First-principles data

- Ge2Sb2S5 [P-3m1, #164], two-dimensional structure, 1 ML: HSE06@PBE computed smallest direct gap 1.010 eV
- Ti2HfCN2 [I4/mmm, #139], C-site B, 1 out of 5: PBEsol density of states within about 0.4 eV of the Fermi level 0.357 states/eV per atom
- Fe2Ni2B3 [C2/c], P substituting for B (10-fold site), 16.7% P: PBEsol spin polarisation near the Fermi level -18.95 %, net spin moment of the cell 3.001 μB, largest spin moment on one atom 1.338 μB
- MgSc2Ga2 [P4/mbm, #127], (100) surface, thickness t = 10.9 Å: PBEsol surface energy 1.59 J/m²
- B2NP [P3m1, #156], (11-20) surface, thickness t = 4.3 Å: PBE ionization energy 5.37 eV
- LaYTe6 [Amm2, #38]: PBE+D3(BJ) formation energy -1.03 eV per atom
- beta-Si3N4 [P63/m], (0001) surface, 7.3 Å film: PBE+D3 (remark: doubtful: it includes the strain energy of another functional's geometry) surface energy 2.94 J/m²; vs lab value: Si3N4 (phase not stated): mean surface energy 1.8 J/m² (powder, clean, not oxidised)
- BiSbSeTe2, neutral Bi vacancy (next to 4 Se and 2 Te) in a sheet, 20-atom supercell, referenced to the pure elements: PBEsol (remark: doubtful: it includes the strain energy of another functional's geometry) formation energy 2.97 eV